Computed values

Task: estimate the PET-OMAD-S (machine-learned potential) result for K4Mg4Sb3P (space group No. 107).
Answer: polycrystalline shear modulus in the Voigt-Reuss-Hill approximation 14.87 GPa, E_Hill 36.56 GPa, max. Γ phonon freq. (computed cell) 291.9 1/cm, ΔH_mix relative to KMgSb (P4/nmm) and KMgP (P4/nmm) 12.4 meV per atom, isotropic Poisson ratio (VRH) 0.229 and longitudinal wave velocity of the polycrystalline aggregate 3.734 km/s

Q: What does PET-OMAD-S (machine-learned potential) give for WC-type tantalum nitride?
A: The polycrystalline shear modulus in the Voigt-Reuss-Hill approximation is 199.5 GPa, the E_Hill is 494.1 GPa, the C11 is 566.5 GPa, the C12 is 181.5 GPa, the C13 is 161.2 GPa and the C33 is 703.1 GPa.
In experiments on TaN (hcp), the Young's modulus is 575.6 GPa.

Q: What does SevenNet-l3i5 (machine-learned potential) give for TaIrCo2 (space group P4/mmm)?
A: The polycrystalline shear modulus in the Voigt-Reuss-Hill approximation is 68.98 GPa, the E_Hill is 188.8 GPa, the C11 is 342.2 GPa, the C12 is 231.8 GPa, the C13 is 191.8 GPa and the C33 is 272.5 GPa.

Q: What does PET-OMat-S+D3(BJ) (machine-learned potential) give for BAl2P2As (space group No. 119)?
A: The polycrystalline shear modulus in the Voigt-Reuss-Hill approximation is 52.46 GPa, the E_Hill is 133.9 GPa, the C11 is 176.3 GPa, the C12 is 40.50 GPa, the C13 is 72.11 GPa and the C33 is 178.9 GPa.